DFT results

harmonic transition-state theory on rev-vdW-DF2 predicts that the reaction Ti(CH3CH(CH3)O)4(NH2)* + H* → Ti(CH3CH(CH3)O)3(NH2)* + CH3CH(CH3)OH* on N/Ti-terminated TiN(100) (remark: this method missed its lab check on barriers; the saddle is only one stage's, and another may be higher; the barrier may be too low, as DFT didn't follow the whole path; DFT didn't follow the whole path) has a log10 of the forward rate constant in s⁻¹ (200 °C, per site at unit coverages) of -2.5, a log10 of the forward rate constant in s⁻¹ (300 °C, per site at unit coverages) of 0.4, a log10 of the forward rate constant in s⁻¹ (400 °C, per site at unit coverages) of 2.4 and a log10 of the backward rate constant in s⁻¹ (300 °C, per site at unit coverages) of 3.2.

harmonic transition-state theory on optB88-vdW//rev-vdW-DF2 gives the Mo(111) surface step from MoO(acac)* to Mo(acac)* + O* (acac: acetylacetonate) (remark: the same calculation in rev-vdW-DF2 missed its lab check on barriers) a log10 of the forward rate constant in s⁻¹ (200 °C) of 4.3, a log10 of the forward rate constant in s⁻¹ (300 °C) of 5.8, a log10 of the forward rate constant in s⁻¹ (400 °C) of 6.9 and a log10 of the backward rate constant in s⁻¹ (300 °C, per site at unit coverages) of 8.2.